Computed values

[TASK] Ga2AlN3 (space group Imm2): calculated offset of the lowest direct gap above the band gap from the TASK meta-GGA = 0.00 eV
[TASK] HBO2 (space group P1): calculated offset of the lowest direct gap above the band gap from the TASK meta-GGA = 0.28 eV
[TASK] Ga₂GeO₅ (space group P1̄): calculated offset of the lowest direct gap above the band gap from the TASK meta-GGA = 0.08 eV
[TASK] PtSiS (space group P2₁3): calculated offset of the lowest direct gap above the band gap from the TASK meta-GGA = 0.27 eV
[TASK] Cd3Ga2Si2P4S4 (space group P-4): calculated offset of the lowest direct gap above the band gap from the TASK meta-GGA = 0.00 eV
[TASK] LaAgOTe (space group R3̄m): calculated offset of the lowest direct gap above the band gap from the TASK meta-GGA = 0.10 eV
[TASK] LiZnPSe4 (space group I-4): calculated offset of the lowest direct gap above the band gap from the TASK meta-GGA = 0.41 eV
[TASK] La2HfTiO4N2 (space group P21): calculated offset of the lowest direct gap above the band gap from the TASK meta-GGA = 0.38 eV
[TASK] LiGa₂AsS₂ (space group I4̄m2): calculated offset of the lowest direct gap above the band gap from the TASK meta-GGA = 0.00 eV
[TASK] Sb2SiO5 (space group Cmc21): calculated offset of the lowest direct gap above the band gap from the TASK meta-GGA = 0.09 eV
[TASK] YInO2 (space group R3m): calculated offset of the lowest direct gap above the band gap from the TASK meta-GGA = 0.35 eV
[TASK] SrAg₂SiS₄ (space group I4̄2m): calculated offset of the lowest direct gap above the band gap from the TASK meta-GGA = 0.54 eV